ordered AlP0.25As0.75 (R3m) (+1% equibiaxial strain in (0001)) was studied in DD-r²SCANH, where its computed smallest valence-to-conduction band gap at the same k-point equals 2.963 eV. CsIrS2 (P63/mmc) was studied in LDA, where its computed smallest valence-to-conduction band gap at the same k-point equals 1.244 eV.